[r²SCAN] Sn transport along the (10-12)/[1-210] symmetric tilt grain boundary in hexagonal close-packed Ru (remark: this method missed its lab check): energy barrier for migration along [1-210] of the pair formed by Sn on a Ru site and a Ru vacancy = 2.72 eV, energy barrier for migration along [10-1-1] of the pair formed by Sn on a Ru site and a Ru vacancy = 3.24 eV